DFT results

formula & space group & system & theory & remark & result & experimental value \\
\hline
SrPd2Si2 & I4/mmm & - & GGA-PBEsol & - & resistivity anisotropy ρ_max/ρ_min 1.37; phonon contribution to the resistivity at room temperature along the best-conducting axis 18.13 uOhm cm; resistivity of a square wire of width 8 nm at room temperature 28.0 uOhm cm; Drude transport lifetime τ_tr at room temperature 7.8 fs; plasma frequency (PBEsol) 5.31 eV; electron-phonon resistivity at 77 K in the Ziman approximation 3.78 uOhm cm & - \\
CsSn2IBr4 & I4/mcm, no. 140 & - & HSE & - & calculated band gap E_g 2.48 eV & - \\
CsRhPt3P2 & P4/nmm, no. 129 & - & a learned potential, on a structure that the potential relaxed and DFT didn't & - & volume of the MLFF-optimized structure without DFT optimization 19.73 Å³/atom; formation energy from a machine-learning potential on its own relaxed structure without DFT relaxation -0.509 eV/atom; ML-potential decomposition energy (negative if stable, structure relaxed by the potential and not by DFT) 10 meV/atom & - \\
RbAuTe & Cmcm, no. 63 & - & r²SCAN+rVV10 & - & density ρ 6.17 g/cc; ΔE vs. competing phases 34 meV/atom; E_coh 3.09 eV/atom & - \\
monoclinic zinc metasilicate pyroxene & - & - & r²SCAN & - & high-frequency dielectric constant 3.08 & - \\
LuAg3Sc2S6 & P-31m, no. 162 & - & r²SCAN+rVV10 & - & minimum optical phonon frequency at q = 0 37 1/cm; frequency of the highest optical mode at the Γ point (LO–TO splitting included) 357 1/cm & - \\
Ni2CoWO6 & R3 & - & r²SCAN & the magnetic order is undecided & total magnetic moment per atom 0.30 μB per atom & - \\
BeB2S4 & I-42m, no. 121 & - & r²SCAN & - & total magnetic moment per atom 0.00 μB per atom & - \\
Ca2Pd2Be & Immm, no. 71 & - & r²SCAN & - & calculated band gap E_g 0.00 eV & - \\
TiTe (titanium(II) telluride) & P-6m2, no. 187 & - & r²SCAN+rVV10 & - & formation energy per atom -0.73 eV/atom & - \\
Ba5Te4I6 & P4/n, no. 85 & - & r²SCAN+rVV10 & - & density ρ 5.45 g/cc; ΔE vs. competing phases 42 meV/atom; E_coh 3.79 eV/atom & - \\
zinc-blende ZnS & - & temperature: 300, bands: hse06, carriers: holes, doping: 19 & AMSET (r²SCAN's bands fitted to HSE06's, with spin-orbit coupling) & - & POP share of the total hole scattering rate at room temperature (pure crystal) 82 %; polar optical phonon scattering rate of holes in the pure crystal at room temperature 61.5 per ps; p-type Seebeck coefficient S (10¹⁹ cm⁻³, 300 K, AMSET) 359 uV/K & - \\
CdCN2 & R-3m & - & r²SCAN & - & high-frequency dielectric constant 4.14; minimum optical phonon frequency at q = 0 194 1/cm; frequency of the highest optical mode at the Γ point (LO–TO splitting included) 2218 1/cm & - \\
RbLiSn2P2 & P-3m1, no. 164 & - & optB88-vdW & - & calculated E_g (direct) 0.23 eV & - \\
NaCdSb & Pnma, no. 62 & - & r²SCAN & - & total magnetic moment per atom 0.00 μB per atom & - \\
Si3AsP2Cl3 & P31m & - & r²SCAN+rVV10 & - & total magnetic moment per atom 0.00 μB per atom & - \\
Mg2RuH6 & C2/m & - & r²SCAN & - & calculated E_g (direct) 3.54 eV & - \\
SiOF2 & P212121, no. 19 & - & r²SCAN+rVV10 & - & total magnetic moment per atom 0.00 μB per atom & - \\
Li3Pd2 & R-3m, no. 166 & - & r²SCAN & - & r2SCAN resistivity of a square wire of width 8 nm at room temperature 7.1 uOhm cm & - \\
MgCuAl & Cmcm, no. 63 & - & r²SCAN, for the best-conducting or the mean polarisation & - & energy of the first plasmon for the polarisation of highest conductivity or averaged over polarisations 14.35 eV & - \\
Li3BaCd2 & P6/mmm, no. 191 & - & GGA-PBEsol & - & average volume per atom 24.9 Å³/atom & - \\
Cs2CuInP2 & Ibam & temperature: 300 & Boltzmann equation in PET-MAD, on a structure that the potential relaxed and DFT didn't & - & mean lattice thermal conductivity κ_L at room temperature (BTE, machine learning potential) 0.77 W/m-K; lattice contribution to the thermal conductivity at room temperature, maximum over all directions (Boltzmann transport, machine-learnt potential) 0.98 W/m-K; MLIP-BTE phonon thermal conductivity at room temperature, minimised over all directions 0.49 W/m-K; κ_ph anisotropy ratio (max/min, 300 K, MLFF + BTE) 2.01; average lattice thermal conductivity without isotope scattering at room temperature from the Boltzmann transport equation with a machine-learned interatomic potential 0.77 W/m-K; average phonon broadening relative to mode frequency at room temperature from the BTE with a machine-learning force field 4.2 % & - \\
rhombohedral dibismuth tritelluride & - & - & rev-vdW-DF2 & - & formation energy per atom -0.21 eV/atom & formation enthalpy -77.4 kJ/mol (298 K) \\
Cd2SnSiAs4 & I-4, no. 82 & - & r²SCAN with spin-orbit coupling & - & Rashba parameter at the VBM (r2SCAN) 0.22 eV Å; valley splitting energy at the top of the valence band with the r2SCAN meta-GGA 0.000 meV & - \\